According to r2SCAN, an In atom (bonded to 5 O and 1 H; to 5 O without the defect; 2.26 Å from the defect) at interstitial H (charge -1; as H on metal; nearest metals Zn at 1.7 Å, In at 1.9 Å, In at 2.3 Å, In at 3.1 Å and In at 3.4 Å) in indium zinc oxide (amorphous, 5 In per 1 Zn) (remark: not checked against measurements; a learned potential made the glass; usually not the lowest form at this charge; without the cell's charged background, about 0.2 eV higher per unit of positive charge; with the core hole its sign may differ) has an In 1s binding energy shift in the initial-state approximation, relative to the In mean in the pristine film of 0.09 eV and a change in the atom's initial-state In 1s binding energy on introducing the defect of -0.21 eV.
At the r2SCAN+rVV10 with HSE06 band edges level, N on Te's site in BiSbTe3 [P2/m] (an ordered alloy, on the 2n site with 1 Sb + 2 Bi neighbours at a mean 3.04 Å, in the growth that favours it most, with chemical potentials relative to the elements of -1.03 eV for N and -0.22 eV for Te) (remark: an unsure finite-size correction; not checked against measurements) shows an energy of formation for net charge +1 with the electron chemical potential at the VBM of 4.10 eV, an energy of formation for net charge -1 with the electron chemical potential at the VBM of 3.42 eV and a defect formation energy at mid-gap of 3.11 eV.
According to rev-vdW-DF2//r2SCAN+rVV10, the reaction Si2H6(g) + Cl* → SiH3* + SiH3Cl(g) (exchange with a surface group; the two bonds swap partners) at a surface Ge atom on Ge(110) surface covered with adsorbed chlorine (1.36 nm² cell) (remark: not checked against measurements; includes the strain of a crowded layer) has an E<sub>ads</sub> before reaction (negative = bound) of -0.37 eV and a reaction energy with both reactants and products at infinite separation of -0.93 eV.
According to PBEsol + Landauer transport, Ni at the Σ19 (331)[1-10] symmetric tilt CSL boundary in fcc Cu (substituting for Cu, 0.9 solute atoms per nm²) (remark: the same calculation in r2SCAN missed its lab check on pure metals' clean boundaries; the solute hardly binds there; the solute's site lies off the boundary plane; may not be converged) has an excess specific resistance relative to the clean boundary of 0.008 fΩ m², a specific resistance (resistance × area) of 0.260 fΩ m², an average reflection probability R of 23.1 % and a Landauer conductance per unit area of 0.8896 ×10¹⁵ S/m².